RPBE on r2SCAN geometries gives tantalum in place of an nickel atom in amorphous Ni50Zr50 (mean over sites) (remark: the same calculation in r2SCAN missed its lab check; a learned potential made the glass; only 1 site gave a value; sites were chosen for an easy hop of the host's atom) a vacancy-hop activation energy relative to Ni self-diffusion (migration barrier difference minus binding energy) of -0.10 eV. RPBE on r2SCAN geometries gives Sn on Ni's site in amorphous Ni50Zr50 (mean over sites) (remark: the same calculation in r2SCAN missed its lab check; a learned potential made the glass; some hops differ from the host atom's; only 2 sites gave a value; sites were chosen for an easy hop of the host's atom) a vacancy-hop activation energy relative to Ni self-diffusion (migration barrier difference minus binding energy) of -0.46 eV. r2SCAN predicts that platinum in place of an nickel atom in amorphous Ni50Ta50 (mean over sites) (remark: this method missed its lab check; a learned potential made the glass; only 2 sites gave a value; sites were chosen for an easy hop of the host's atom) has a vacancy-hop activation energy relative to Ni self-diffusion (migration barrier difference minus binding energy) of -0.03 eV. RPBE on r2SCAN geometries predicts that gallium in place of an nickel atom in amorphous Ni50Zr50 (mean over sites) (remark: the same calculation in r2SCAN missed its lab check; a learned potential made the glass; only 2 sites gave a value; sites were chosen for an easy hop of the host's atom) has a vacancy-hop activation energy relative to Ni self-diffusion (migration barrier difference minus binding energy) of -0.06 eV.